Calculated properties

Fe8Al2Si (0 0 1) surface (space group C2/m), 15.8 Å film by r2SCAN (remark: doubtful) → work function 4.09 eV
Ga2Al2NP3 (space group R3m), neutral P on the N site (P(N)), 32-atom cell, from the pure elements by r2SCAN+D3(BJ) → E_form -0.31 eV
Zr2Ti2Cr3N7 (space group R3m), S at the N position (S(N)) (site 4 of 7), 4.76% S by r2SCAN → DOS within ~0.4 eV of E_F 0.281 states/eV per atom, spin polarization ratio near the Fermi energy -9.34 %, net magnetic moment of the simulation cell (spin only) 22.18 μ_B, largest on-site spin moment 2.536 μ_B
GdOCl (space group P4/nmm), (100) surface, 9.7 Å film by PBEsol → electron affinity 2.91 eV
SnSi3CGe3 (11-20) surface (space group R3m), 5.7 Å film by r2SCAN → DOS within ~0.2 eV of E_F 0.452 states/eV per atom
titanium dichloride (space group C2/m) by HSE06+D3 → calculated E_g 0.88 eV
Pd5Al2 (space group C2/c) by PBEsol → DOS within ~0.4 eV of E_F 0.366 states/eV per atom
Pb4SnTe5 (0 0 1) surface (space group I4/mmm), 16.0 Å film by HSEsol → valence band maximum below the vacuum level 4.63 eV